| Formula | System | Theory | Remark | Vacuum level with the adsorbate relative to that of the adsorbate-free surface [eV] |
|---|---|---|---|---|
| amorphous HfO2 with 6.7 OH groups/nm² | intact adsorbed SiH3(NMe2), 0.84 nm⁻² coverage | r²SCAN on r²SCAN+rVV10 geometries | one small patch, and a learned potential made the glass | -0.23 |
| (0001) face of wurtzite-structure ZnO after hydroxylation, carrying 5.6 OH bridges per nm² | reacted H2O2 (split into HO2 (on Zn) and H (on O)), 0.92 nm⁻² coverage | r²SCAN on r²SCAN+rVV10 geometries | the slab has an unscreened polarization field; other products may be lower | 1.41 |
| amorphous Si3N4 with 4.3 F and 4.3 NH per nm² | intact adsorbed ZrCl4, coverage 0.86 per nm² | r²SCAN on r²SCAN+rVV10 geometries | one small patch, and a learned potential made the glass; the surface is metastable, as it has a lower form | 1.16 |
| Cl/Si(100)-(2×1) (1 ML, one Cl per dimer atom) | reacted SiCl2 (turned into Cl3Si (with Cl from the slab, on Si)), 0.85 nm⁻² coverage | r²SCAN on r²SCAN+rVV10 geometries | other products may be lower | -0.07 |
| hydroxylated hexagonal La2O3(0001) (10.0 OH/nm²) | intact adsorbed MoF6, 0.83 nm⁻² coverage | r²SCAN on r²SCAN+rVV10 geometries | one of several forms of this termination; the surface is metastable, as it has a lower form; a bond of the surface opens | 1.45 |
| clean In0.5Ga0.5As(110) slab | intact adsorbed CO, 0.69 nm⁻² coverage | r²SCAN on r²SCAN+rVV10 geometries | the alloy is an ordered stand-in | -0.13 |
| amorphous SiO2 with 4.1 F atoms/nm² | intact adsorbed 1,3-dimethylimidazol-2-ylidene, 0.69 nm⁻² coverage | r²SCAN on r²SCAN+rVV10 geometries | one small patch, and a learned potential made the glass; the surface is metastable, as it has a lower form | -0.90 |
| amorphous Al2O3 with 7.2 OH groups/nm² | intact adsorbed Zr(NMe2)4, 0.45 nm⁻² coverage | r²SCAN on r²SCAN+rVV10 geometries | one small patch, and a learned potential made the glass; the surface is metastable, as it has a lower form; at best metastable, as a reacted form is lower | -0.36 |
| bare monoclinic-phase ZrO2 (-111) substrate | intact adsorbed BuSH, 0.75 nm⁻² coverage | r²SCAN on r²SCAN+rVV10 geometries | at best metastable, as a reacted form is lower | -0.30 |
| hydroxylated bixbyite In2O3(111), with 3.4 bridging OH per nm² | adsorbed product of the step O-InMe2* + O3 → O-InMe(CH2-OOOH)* (earlier: InMe3 binds at O-H and loses Me as CH4), coverage 0.56 per nm² | r²SCAN on r²SCAN+rVV10 geometries | the product may have lower forms | 0.11 |
| bare GaN(10-10) | reacted Pt(MeCp)Me3 (split into C8H13Pt (on Ga and N) and CH3 (on Ga)), coverage 1.01 per nm² | r²SCAN on r²SCAN+rVV10 geometries | other products may be lower | -1.01 |
| amorphous Ta2O5 with 4.7 OH groups/nm² | reacted SiMe3(NMe2) (turned into C5H16NSi (with H from the slab, with no bond to the surface)), 0.79 nm⁻² coverage | r²SCAN on r²SCAN+rVV10 geometries | one small patch, and a learned potential made the glass; the surface is metastable, as it has a lower form; other products may be lower | -0.81 |
| Si0.5Ge0.5(100) with every Si–Ge dimer saturated by OH (on Si) and H (on Ge), adjacent dimers in a row oppositely oriented | adsorbed product of the step O-H* + Ti(NMe2)4 → O-Ti(NMe2)3* + HNMe2, 0.82 nm⁻² coverage | r²SCAN on r²SCAN+rVV10 geometries | one random arrangement of the alloy; the product may have lower forms | -0.29 |
| adsorbate-free Ge(100) with buckled Ge-Ge dimers in a p(2×2) arrangement | intact adsorbed AlCl3, 0.78 nm⁻² coverage | r²SCAN on r²SCAN+rVV10 geometries | - | 0.71 |
| clean AlN(10-10) slab | reacted GaEt3 (split into C4H10Ga (on Al and N) and C2H5 (on Al)), 1.08 nm⁻² coverage | r²SCAN on r²SCAN+rVV10 geometries | other products may be lower | -0.62 |
| fluorinated bixbyite Y2O3(111), with 3.1 bridging F per nm² | reacted SiMe3Cl (split into C3H9Si (on O) and Cl (on Y)), coverage 0.52 per nm² | r²SCAN on r²SCAN+rVV10 geometries | other products may be lower | -0.01 |